Computed values

Q: What does r2SCAN+rVV10//rev-vdW-DF2 give for the reaction Sc(N(CH3)2)3(g) + SiHCl3(g) → ScSi(s) + 14/5 CH3NCH2(g) + 1/5 HCN(g) + 1/2 H2(g) + 1/5 CH4(g) + 3 HCl(g) (remark: this method missed its lab check, putting depositions too far uphill)?
A: The electronic reaction energy ΔEr is 5.54 eV, the ΔG_rxn (200 °C, each gas at 1 bar) is 1.95 eV, the ΔG_rxn (300 °C, each gas at 1 bar) is 1.30 eV and the ΔG_rxn (400 °C, each gas at 1 bar) is 0.65 eV.

Q: What does RPBE//rev-vdW-DF2 give for the reaction 22 HfSi(s) + Hf(N(CH3)2)4(g) → 11 HfSi2(s) + 8 HfC(s) + 4 HfN(s) + 12 H2(g) (remark: this method missed its lab check, putting depositions too far uphill)?
A: The electronic reaction energy ΔEr is -3.01 eV, the ΔG_rxn (200 °C, each gas at 1 bar) is -11.66 eV, the ΔG_rxn (300 °C, each gas at 1 bar) is -12.85 eV and the ΔG_rxn (400 °C, each gas at 1 bar) is -14.09 eV.

Q: What does rev-vdW-DF2 give for the reaction 5 MoO2Cl2(g) + 31/2 SiH3N(CH3)2(g) → Mo5Si3(s) + 5/2 SiCl4(g) + 31/2 CH3NCH2(g) + 10 SiO(g) + 31 H2(g) (remark: this method missed its lab check, putting depositions too far uphill)?
A: The electronic reaction energy ΔEr is 27.09 eV, the ΔG_rxn (200 °C, each gas at 1 bar) is 0.13 eV, the ΔG_rxn (300 °C, each gas at 1 bar) is -4.65 eV and the ΔG_rxn (400 °C, each gas at 1 bar) is -9.48 eV.

Q: What does RPBE//rev-vdW-DF2 give for the tungsten film growth reaction W(C6H6)2(g) + 6 (CH3)2NNH2(g) → W(s) + 6 CH3NCH2(g) + 6 HCN(g) + 6 CH4(g) (remark: this method missed its lab check, putting depositions too far uphill)?
A: The electronic reaction energy ΔEr is -1.23 eV, the ΔG_rxn (200 °C, each gas at 1 bar) is -11.20 eV, the ΔG_rxn (300 °C, each gas at 1 bar) is -13.01 eV and the ΔG_rxn (400 °C, each gas at 1 bar) is -14.81 eV.

Q: What does optB88-vdW//rev-vdW-DF2 give for the reaction 5 Ti(C6H6)2(g) + 3 SiH4(g) → Ti5Si3(s) + 10 C6H6(g) + 6 H2(g) (remark: this method missed its lab check, putting depositions too far uphill)?
A: The electronic reaction energy ΔEr is -6.08 eV, the ΔG_rxn (200 °C, each gas at 1 bar) is -10.84 eV, the ΔG_rxn (300 °C, each gas at 1 bar) is -11.81 eV and the ΔG_rxn (400 °C, each gas at 1 bar) is -12.79 eV.

Q: What does rev-vdW-DF2 give for the reaction Ni(tmeda)Cl2(g) + 4/7 N2O(g) → Ni(s) + 6/7 tmeda(g) + 2/7 HCN(g) + 4/7 CO(g) + 4/7 N2(g) + 2 HCl(g) (tmeda: tetramethylethylenediamine) (remark: this method missed its lab check, putting depositions too far uphill)?
A: The electronic reaction energy ΔEr is 0.77 eV, the ΔG_rxn (200 °C, each gas at 1 bar) is -1.68 eV, the ΔG_rxn (300 °C, each gas at 1 bar) is -2.11 eV and the ΔG_rxn (400 °C, each gas at 1 bar) is -2.55 eV.

Q: What does rev-vdW-DF2 give for the reaction Ti(C6H6)2(gas) + 4 SiH2I2(gas) ⟶ TiSi2(solid) + 2 C6H6(gas) + 2 SiI4(gas) + 4 H2(gas) (remark: this method missed its lab check, putting depositions too far uphill)?
A: The electronic reaction energy ΔEr is -1.95 eV, the ΔG_rxn (200 °C, each gas at 1 bar) is -3.30 eV, the ΔG_rxn (300 °C, each gas at 1 bar) is -3.56 eV and the ΔG_rxn (400 °C, each gas at 1 bar) is -3.82 eV.

Task: estimate the optB88-vdW//rev-vdW-DF2 result for the reaction Co(tmeda)Cl2(g) + 2 HCOOH(g) → Co(s) + CH3N(CH3)CHCHN(CH3)CH3(g) + 2 CO2(g) + 2 H2(g) + 2 HCl(g) (tmeda: tetramethylethylenediamine) (remark: this method missed its lab check, putting depositions too far uphill).
Answer: electronic reaction energy ΔEr 1.85 eV, ΔG_rxn (200 °C, each gas at 1 bar) -1.24 eV, ΔG_rxn (300 °C, each gas at 1 bar) -1.75 eV and ΔG_rxn (400 °C, each gas at 1 bar) -2.26 eV

Q: What does r2SCAN+rVV10//rev-vdW-DF2 give for the reaction Ti(C6H6)2(g) + SiH3CH3(g) → TiSi(s) + 19/9 C6H6(g) + 2 H2(g) + 1/3 CH4(g) (remark: this method missed its lab check, putting depositions too far uphill)?
A: The electronic reaction energy ΔEr is -1.06 eV, the ΔG_rxn (200 °C, each gas at 1 bar) is -2.47 eV, the ΔG_rxn (300 °C, each gas at 1 bar) is -2.74 eV and the ΔG_rxn (400 °C, each gas at 1 bar) is -3.01 eV.

Task: estimate the RPBE//rev-vdW-DF2 result for the reaction 2 NiCp(NO)(g) + 5/2 [AlH(CH3)2]2(g) → Ni2Al3(s) + 2 AlCp(g) + 2 CO(g) + 3/2 H2(g) + N2(g) + 8 CH4(g) (remark: this method missed its lab check, putting depositions too far uphill).
Answer: electronic reaction energy ΔEr -6.36 eV, ΔG_rxn (200 °C, each gas at 1 bar) -12.03 eV, ΔG_rxn (300 °C, each gas at 1 bar) -13.17 eV and ΔG_rxn (400 °C, each gas at 1 bar) -14.28 eV

Task: estimate the r2SCAN+rVV10//rev-vdW-DF2 result for the reaction Co(CO)3(NO)(g) + 2 SiH4(g) → CoSi2(s) + 3 CO(g) + 3 H2(g) + 1/2 N2(g) + H2O(g) (remark: this method missed its lab check, putting depositions too far uphill).
Answer: electronic reaction energy ΔEr -1.47 eV, ΔG_rxn (200 °C, each gas at 1 bar) -4.21 eV, ΔG_rxn (300 °C, each gas at 1 bar) -4.75 eV and ΔG_rxn (400 °C, each gas at 1 bar) -5.30 eV

Q: What does rev-vdW-DF2 give for the reaction MoI4(gas) + 4 SiH3Cl(gas) ⟶ MoSi2(solid) + 2 SiCl2(gas) + 6 H2(gas) + 2 I2(gas) (remark: this method missed its lab check, putting depositions too far uphill)?
A: The electronic reaction energy ΔEr is 1.79 eV, the ΔG_rxn (200 °C, each gas at 1 bar) is -1.09 eV, the ΔG_rxn (300 °C, each gas at 1 bar) is -1.63 eV and the ΔG_rxn (400 °C, each gas at 1 bar) is -2.17 eV.